Calculated properties

| formula | case | method | remark | ΔEB(Hf 4f7/2) vs. gas-phase CpHf[N(CH3)2]3 (Hf bonded to 3 N and 5 C) [eV] | initial-state part of the Hf 4f7/2 shift (relative to Hf bonded to 3 N and 5 C in gaseous HfCp(NMe2)3) [eV] | final-state (screening) part of the Hf 4f7/2 shift (relative to Hf bonded to 3 N and 5 C in gaseous HfCp(NMe2)3) [eV] |
|---|---|---|---|---|---|---|
| fluorinated monoclinic HfO₂(1̄11) surface (18.3 F/nm²) | Hf atom (bonded to 3 N and 5 C, and to F of the surface) of intact adsorbed HfCp(NMe2)3, at a coverage of 0.76/nm² | r2SCAN ΔSCF on r2SCAN+rVV10 geometries | not checked against measurements; the surface is metastable, as it has a lower form; a bond of the surface opens; less sure for a transition metal in a compound | 2.10 | 2.87 | -0.77 |